nickel oxide (NiO2), nanosheet
functional: HSE
calculated max. energy gap near EF: 3.215 eV
calculated occupied-unoccupied gap: 3.215 eV

tetragonal PbTiO3 (P4mm), P substituting for Pb, 1 in 8
functional: TM
remark: doubtful: it includes the strain energy of another functional's geometry
ΔE_sub: 1.18 eV

BaZnIn (C2/m)
functional: PET-OMat-S (machine-learned potential)
remark: doubtful: it relaxed to a cell whose proportions differ from the given one's by over 8%
bulk modulus B: 26 GPa

Cd4Hg2S3Te3 (Cm)
functional: r²SCAN
average volume per atom: 30.3 Å³ per atom

orthorhombic gallium aluminum selenide (GaAlSe3) (Cmc2_1), nanosheet, 1 layer
functional: HSE06+D3
VBM depth below vacuum: 6.74 eV

rhombohedral cadmium tin oxide (CdSnO3) (R3c)
functional: r²SCAN
reciprocal of the direction-averaged inverse hole effective mass: 2.173 m_0

tetragonal intermetallic Ti2Ru3Ni2Al3 (P4mm)
functional: PET-OMat-S (machine-learned potential)
stiffness matrix element C44: 87.53 GPa
VRH Poisson's ratio: 0.272
longitudinal sound speed in the polycrystalline material: 6.483 km s⁻¹
polycrystalline shear wave velocity: 3.626 km s⁻¹
Debye characteristic temperature from elastic data: 504.7 K

BaCoGa6 (P4/mmm), Ni substituting for Co, 1 in 4
functional: r2SCAN+rVV10
N(E) within ~0.4 eV of EF: 0.437 states/eV per atom

orthorhombic intermetallic Mn3Pt2Ni5 (Pmmm), (110) surface plane, 4.2 Å film
functional: PBEsol+DMFT
largest paramagnetic-state d-shell local moment at long times: 3.965 μB
largest instantaneous d-shell moment m_inst: 4.050 μB

tetragonal barium yttrium cobalt phosphide (BaYCo4P4) (P4/mmm), (101) surface plane, 7.0 Å film
functional: HSE
remark: doubtful: it includes the strain energy of another functional's geometry
surface energy: 1.15 J/m2

Bi5SbSe3Te6, nanosheet
functional: HSE
calculated max. energy gap near EF: 1.179 eV
calculated occupied-unoccupied gap: 1.179 eV

AcFI2, nanosheet
functional: r2SCAN+D4
calculated max. energy gap near EF: 3.930 eV
calculated occupied-unoccupied gap: 3.930 eV